Computed values

RPBE on r2SCAN+rVV10 geometries gives FE Hf0.5Zr0.5O2(111) (Pca2_1) between (111)-oriented platinum plates with no voltage across them (6 cation planes thick, ordered alloy, fcc Pt strained to fit the film, abrupt single-domain model, polarization counted from cubic fluorite, with 1/2 O added for each outermost cation at its top interface, polarized away from the top interface) (remark: not checked against measurements; an electrode reconstructed; an electrode reconstructed in the reference capacitor; includes any change in the interface's reconstruction) an excess-oxygen formation energy at the initially stoichiometric interface (uncorrected, chemical potential set by O2 at 0 K) of -0.30 eV per O added.

r2SCAN+rVV10 gives a shorted capacitor of polar (Pca21) Hf0.5Zr0.5O2 (001) between N-ended TiN(111) electrodes (8 cation planes thick, ordered alloy, rock-salt TiN strained to fit the film, abrupt single-domain model, polarization counted from cubic fluorite, with 1 O added for each outermost cation at its top interface, polarized toward the top interface) (remark: not checked against measurements; an electrode reconstructed; an electrode reconstructed in the reference capacitor; includes any change in the interface's reconstruction) an excess-oxygen formation energy at the initially stoichiometric interface (uncorrected, chemical potential set by O2 at 0 K) of -2.80 eV per O added.

PBEsol on r2SCAN+rVV10 geometries predicts that FE Hf0.5Zr0.5O2(111) (Pca2_1) between (111)-oriented rhodium plates with no voltage across them (6 cation planes thick, ordered alloy, fcc Rh strained to fit the film, abrupt single-domain model, polarization counted from cubic fluorite, with 1 O added for each outermost cation at its top interface, polarized toward the top interface) (remark: not checked against measurements; includes any change in the interface's reconstruction) has an excess-oxygen formation energy at the initially stoichiometric interface (uncorrected, chemical potential set by O2 at 0 K) of -1.80 eV per O added.